PBEsol gives randomly placed F atoms on Al sites in Al [No. 225] (c = 5.8/100 per lattice site) (remark: many defects may have changed form on relaxing) a typical F–F nearest-neighbor distance of 3.29 angstrom, a typical nearest-neighbor distance from F to Al of 1.93 angstrom and a typical Al–Al nearest-neighbor distance of 2.78 angstrom.